DFT results

Task: estimate the transition-state theory on r²SCAN+rVV10 with PBEsol's prefactor result for a single Mo adatom at an A step (with a square microfacet) of Pd(111) (remark: this method missed its lab check on barriers; the adatom is metastable, as it's lower once it enters or rearranges the surface; functionals disagree on its spin; the slab's magnetism may be an artefact; the prefactor is assumed, and may be tenfold off; only a scale, as the barrier is under 3 kT).
Answer: adatom jump rate per path on the terrace at 25 °C 4.6e+11 s⁻¹, adatom jump rate per path on the terrace at 100 °C 7.3e+11 s⁻¹, adatom jump rate per path on the terrace at 250 °C 1.2e+12 s⁻¹ and adatom jump rate per path on the terrace at 400 °C 1.6e+12 s⁻¹

Task: estimate the transition-state theory on PBEsol with r²SCAN+rVV10's prefactor result for a single Al adatom at a B step (with a triangular microfacet), with Ag in every second site of its edge, of Al(111) (remark: the same calculation in r2SCAN+rVV10 missed its lab check on barriers; the adatom is metastable, as it's lower once it enters or rearranges the surface; the added element's arrangement is assumed; only a scale, as the barrier is under 3 kT).
Answer: adatom jump rate per path on the terrace at 250 °C 1.1e+11 s⁻¹ and adatom jump rate per path on the terrace at 400 °C 2.2e+11 s⁻¹

Task: estimate the transition-state theory on RPBE with r²SCAN+rVV10's prefactor result for a single Fe adatom at an A step (with a square microfacet) of Ag(111) (remark: the same calculation in r2SCAN+rVV10 missed its lab check on barriers; only a scale, as the barrier is under 3 kT).
Answer: adatom jump rate per path on the terrace at 25 °C 1.1e+11 s⁻¹, adatom jump rate per path on the terrace at 100 °C 2.1e+11 s⁻¹, adatom jump rate per path on the terrace at 250 °C 4e+11 s⁻¹ and adatom jump rate per path on the terrace at 400 °C 5.8e+11 s⁻¹

Task: estimate the transition-state theory on r²SCAN+rVV10 result for one adsorbed silver atom at a step with a triangular microfacet (B type) on the (111) surface of iridium (remark: this method missed its lab check on barriers; the program warned about an electronic state; only a scale, as the barrier is under 3 kT).
Answer: adatom jump rate per path on the terrace at 250 °C 1.1e+11 s⁻¹ and adatom jump rate per path on the terrace at 400 °C 2e+11 s⁻¹

Q: What does transition-state theory on r²SCAN+rVV10 give for one adsorbed iridium atom at a step with a triangular microfacet (B type) on the (0001) surface of osmium (remark: this method missed its lab check on barriers)?
A: The adatom jump rate per path on the terrace at 25 °C is 3.1 s⁻¹, the adatom jump rate per path on the terrace at 100 °C is 780 s⁻¹, the adatom jump rate per path on the terrace at 250 °C is 430000 s⁻¹ and the adatom jump rate per path on the terrace at 400 °C is 1.4e+07 s⁻¹.

Q: What does transition-state theory on r²SCAN+rVV10 with PBEsol's prefactor give for Rh/Rh(111), single adatom at a B-type step with alternating Rh and Bi edge atoms (remark: this method missed its lab check on barriers; the slab's magnetism may be an artefact; the added element's arrangement is assumed)?
A: The adatom jump rate per path on the terrace at 25 °C is 1.6e+09 s⁻¹, the adatom jump rate per path on the terrace at 100 °C is 6.8e+09 s⁻¹, the adatom jump rate per path on the terrace at 250 °C is 3.5e+10 s⁻¹ and the adatom jump rate per path on the terrace at 400 °C is 8.7e+10 s⁻¹.